Simulation summary

compound, symmetry, system, method, remark, highest optical phonon frequency at Γ [cm^-1]
CdMgZnSSe2, "Cc, monoclinic", uniaxially strained by -1.5% along [010], PBEsol, without LO-TO splitting, 342
CoNiCu4, "P4/mmm, tetragonal", -, PBEsol, without LO-TO splitting, 280
Ti6In2O, "P-3m1, trigonal", -, MACE-MPA-0 (machine-learned potential), without LO-TO splitting, 442
In2GaN2As, P3m1, -, HSE06, without LO-TO splitting, 611
ScC3O6H3, "R3m, rhombohedral", -, MACE-MPA-0 (machine-learned potential), without LO-TO splitting, 3040
BaIr2Ni, "R3m, rhombohedral", -, PET-OMat-S (machine-learned potential), without LO-TO splitting, 196
Co2Zn2Ge, "P-3m1, trigonal", -, PBEsol, without LO-TO splitting, 296
Nb5Ir, "Cmmm, orthorhombic", -, SevenNet-l3i5 (machine-learned potential), without LO-TO splitting, 196
RbKScF5, "Pmmm, orthorhombic", -, PET-MAD-S 1.6 (machine-learned potential), without LO-TO splitting, 537
BeHg3TeS3, "R3m, rhombohedral", -, GAM, doubtful: this method may have relaxed the cell to another structure than the given one; without LO-TO splitting, 537
Mg3BN3, "P4/mmm, tetragonal", uniaxially strained by -1.2% along [110], r²SCAN, without LO-TO splitting, 1779
SrNiF6, "R-3m, rhombohedral", "(11-20) plane strained biaxially by -4.5%, remaining dimensions unchanged", r²SCAN, without LO-TO splitting, 685
CdHg4STe4, "Imm2, orthorhombic", -, LDA, without LO-TO splitting, 239
SrGaB2O6, "R-3, rhombohedral", "(0001) plane strained biaxially by +1%, remaining dimensions unchanged", PBEsol, without LO-TO splitting, 1205
Sc2Te3, C2/c, at 2 GPa, PBEsol, without LO-TO splitting, 261
Ba6S5Te, "C2/m, monoclinic", -, PET-OMAD-S (machine-learned potential), without LO-TO splitting, 212
CaSbN, P21/m, -, HSE06, without LO-TO splitting, 644
LaAuSe2, "C2/m, monoclinic", -3% (001) biaxial strain, r²SCAN, without LO-TO splitting, 233
HfZn5, "Cmmm, orthorhombic", -, r²SCAN, without LO-TO splitting, 200
Au2GaAlO4, "Pnnm, orthorhombic", -, PET-OMAD-S (machine-learned potential), without LO-TO splitting, 708
Cs2LiGaCl6, "P-3m1, trigonal", -, r²SCAN, without LO-TO splitting, 358
HfIr2Ga, "I4/mmm, tetragonal", -0.8% (001) biaxial strain, HSE06, without LO-TO splitting, 206
Ti4Ga2CN, "P-3m1, trigonal", -, PBEsol, without LO-TO splitting, 674
Cd2Zn5STe6, "R3m, rhombohedral", -, PBEsol, without LO-TO splitting, 304